CH₃NC(CH₃)NCH₂ ligand loss from Ni(CH₃NC(CH₃)NCH₂)(Me-amd)* to give Ni(Me-amd)* and CH₃NC(CH₃)NCH₂* on the Ni/Si termination of NiSi(111) (Me-amd: N,N'-dimethylacetamidinate) was studied in r²SCAN+rVV10//rev-vdW-DF2 (remark: the same calculation in rev-vdW-DF2 missed its lab check; the barrier may be far too high, as the path may not begin at the reactant's lowest pose), where its activation barrier from the adsorbed reactant equals 1.17 eV.
Within RPBE//rev-vdW-DF2, splitting of chemisorbed TiI₂ into adsorbed TiI and an iodine adatom on Si-terminated C54-type TiSi₂(111) is found to have an activation barrier from the adsorbed reactant of 0.18 eV.
Within RPBE//rev-vdW-DF2, *CH₃C(C)O → *CH₃CC + *O over Cu(111) is found to have an activation barrier from the adsorbed reactant of 1.39 eV.
RuCl_ads → Ru_ads + Cl_ads on the (0001) surface of ruthenium was studied in optB88-vdW//rev-vdW-DF2 (remark: the same calculation in rev-vdW-DF2 missed its lab check), where its activation barrier from the adsorbed reactant equals 0.47 eV.
CH₂CHCH_ads → CHCHCH_ads + H_ads on aluminum-terminated RuAl(100) was studied in r²SCAN+rVV10//rev-vdW-DF2 (remark: the same calculation in rev-vdW-DF2 missed its lab check), where its activation barrier from the adsorbed reactant equals 1.52 eV.
CH₂N_ads → CH₂_ads + N_ads on silicon-terminated TaSi₂(101̄2) was studied in optB88-vdW//rev-vdW-DF2 (remark: the same calculation in rev-vdW-DF2 missed its lab check; the surface itself rearranges), where its activation barrier from the adsorbed reactant equals 0.87 eV.
the reaction AlHCl* → AlH* + Cl* on Al/Co-terminated CoAl(110) was studied in RPBE//rev-vdW-DF2, where its activation barrier from the adsorbed reactant equals 1.20 eV.
Within RPBE//rev-vdW-DF2, the reaction CO* → C* + O* on Si-terminated IrSi(011) (axes b < a < c) is found to have an activation barrier from the adsorbed reactant of 2.48 eV and an energy of the transition state relative to the gas-phase reactant of 1.40 eV.
Within r²SCAN+rVV10//rev-vdW-DF2, the reaction Al(CH3)2(Cp)* → Al(CH3)(Cp)* + CH3* on Al-terminated θ-CuAl2(001) (remark: the same calculation in rev-vdW-DF2 missed its lab check) is found to have an activation barrier from the adsorbed reactant of 0.21 eV and an energy of the transition state relative to the gas-phase reactant of -1.01 eV.
Within r²SCAN+rVV10//rev-vdW-DF2, the surface reaction Rh(CH₂CHCH₂)₃* → Rh(CH₂CHCH₂)₂(CH₂CCH₂)* + H* on the Si-terminated MnP-type RhSi(011) surface (axes b < a < c) (remark: the same calculation in rev-vdW-DF2 missed its lab check) is found to have an activation barrier from the adsorbed reactant of 0.86 eV and an energy of the transition state relative to the gas-phase reactant of -0.66 eV.
Within RPBE//rev-vdW-DF2, the reaction SiFI* → SiI* + F* on Si-terminated ZrSi2(021) (axes c < a < b) is found to have an activation barrier from the adsorbed reactant of 0.60 eV.
Within rev-vdW-DF2, the reaction C2* → 2 C* on Mo/N-terminated β-Mo2N(001) (remark: this method missed its lab check; the saddle has no imaginary mode on a rigid slab; a lower path, on which other bonds change too, may exist) is found to have an activation barrier from the adsorbed reactant of 1.86 eV.
the dissociation of Ta(NH)Br₄* into TaNBr₄* and H* on N-terminated ε-TaN(101̄1) was studied in optB88-vdW//rev-vdW-DF2 (remark: the same calculation in rev-vdW-DF2 missed its lab check), where its activation barrier from the adsorbed reactant equals 1.01 eV.
*CF₂O → *CF₂ + *O over W(110) was studied in r²SCAN+rVV10//rev-vdW-DF2 (remark: the same calculation in rev-vdW-DF2 missed its lab check), where its activation barrier from the adsorbed reactant equals 0.04 eV and its energy of the transition state relative to the gas-phase reactant equals -1.57 eV.
Within r²SCAN+rVV10//rev-vdW-DF2, the dissociation of adsorbed C2 into 2 C adatoms on Ir(111) (remark: the same calculation in rev-vdW-DF2 missed its lab check) is found to have an activation barrier from the adsorbed reactant of 0.96 eV.
Within rev-vdW-DF2, CH₃N_ad → CH₂N_ad + H_ad on PtSi (011) (Si-terminated, axes b < a < c) (remark: this method missed its lab check; the surface itself rearranges) is found to have an activation barrier from the adsorbed reactant of 0.54 eV.
Within r²SCAN+rVV10//rev-vdW-DF2, the decomposition of chemisorbed or physisorbed CH₂CH to surface-bound CH₂C and H on Al/Rh-terminated RhAl(110) (remark: the same calculation in rev-vdW-DF2 missed its lab check) is found to have an activation barrier from the adsorbed reactant of 0.53 eV.
Within optB88-vdW//rev-vdW-DF2, *CH₃CH₂C → *CH₃CHC + *H over Pt(111) (remark: the same calculation in rev-vdW-DF2 missed its lab check) is found to have an activation barrier from the adsorbed reactant of 1.08 eV.
Within rev-vdW-DF2, *CH₂N → *HCN + *H over Mo(110) (remark: this method missed its lab check) is found to have an activation barrier from the adsorbed reactant of 0.38 eV.
the dissociation of adsorbed SiF₂CH₃ into adsorbed CH₃ and SiF₂ on the Si-terminated Mo₅Si₃(110) surface was studied in r²SCAN+rVV10//rev-vdW-DF2 (remark: the same calculation in rev-vdW-DF2 missed its lab check), where its activation barrier from the adsorbed reactant equals 1.12 eV.
the dissociation of adsorbed SiFCH₃ into adsorbed CH₃ and SiF on the Si-terminated NiSi₂(111) surface was studied in rev-vdW-DF2 (remark: this method missed its lab check), where its activation barrier from the adsorbed reactant equals 1.23 eV.
the SiClF₂* ⟶ SiF₂* + Cl* dissociation on the mixed Ru/Si-terminated (110) facet of RuSi (CsCl type) was studied in RPBE//rev-vdW-DF2, where its activation barrier from the adsorbed reactant equals 0.83 eV.
Within r²SCAN+rVV10//rev-vdW-DF2, the reaction ring-C6* → chain-C6* on Al-terminated γ-TiAl(110) (chain-C6: a chain of bare carbon atoms, ring-C6: a ring of bare carbon atoms) (remark: the same calculation in rev-vdW-DF2 missed its lab check; the surface itself rearranges; the slab's lower magnetic state isn't used) is found to have an activation barrier from the adsorbed reactant of 0.55 eV.
CH₂CH* → CH₂* + CH* on Rh(111) was studied in optB88-vdW//rev-vdW-DF2 (remark: the same calculation in rev-vdW-DF2 missed its lab check), where its activation barrier from the adsorbed reactant equals 0.93 eV.
Within rev-vdW-DF2, the decomposition of adsorbed Al(CH₃CH(CH₂)CH₃)3Cl to adsorbed Al(CH₃CH(CH₂)CH₃)2Cl and adsorbed CH₃CH(CH₂)CH₃ on NiAl(110) terminated by both Al and Ni (remark: this method missed its lab check; only an estimate, as no saddle converged) is found to have an activation barrier from the adsorbed reactant of 0.43 eV.
Within r²SCAN+rVV10//rev-vdW-DF2, the reaction TaCp(CO)3* → TaCp(CO)2* + CO* on Al-terminated Al3Ta(110) (remark: the same calculation in rev-vdW-DF2 missed its lab check) is found to have an activation barrier from the adsorbed reactant of 1.31 eV.
Within r²SCAN+rVV10//rev-vdW-DF2, the reaction SiCl3N(CH3)2* → N(CH3)2* + SiCl3* on Si-terminated CoSi2(111) (remark: the same calculation in rev-vdW-DF2 missed its lab check; only an estimate, as no saddle converged) is found to have an activation barrier from the adsorbed reactant of 1.17 eV and an energy of the transition state relative to the gas-phase reactant of 0.50 eV.
Within r²SCAN+rVV10//rev-vdW-DF2, CH₃CNCH₂(ads) → CH₃CNCH(ads) + H(ads) on Ni-terminated δ-Ni₂Si(100) (axes b < a < c) (remark: the same calculation in rev-vdW-DF2 missed its lab check) is found to have an activation barrier from the adsorbed reactant of 0.89 eV.
Within optB88-vdW//rev-vdW-DF2, the reaction Mo(N(CH3)2)2* → Mo(CH3NCH2)(N(CH3)2)* + H* on Si-terminated hexagonal MoSi2(10-11) (remark: the same calculation in rev-vdW-DF2 missed its lab check; the barrier may be too low, as DFT didn't follow the whole path) is found to have an activation barrier from the adsorbed reactant of 0.99 eV.
Mo(N(CH₃)₂)* → Mo* + N(CH₃)₂* on the Si-terminated Mo₃Si(110) surface was studied in RPBE//rev-vdW-DF2, where its activation barrier from the adsorbed reactant equals 0.67 eV.
Within r²SCAN+rVV10//rev-vdW-DF2, the decomposition of chemisorbed or physisorbed Ti(NH)I₃ to surface-bound TiNI₃ and H on N/Ti-terminated TiN(100) (remark: the same calculation in rev-vdW-DF2 missed its lab check) is found to have an activation barrier from the adsorbed reactant of 1.58 eV.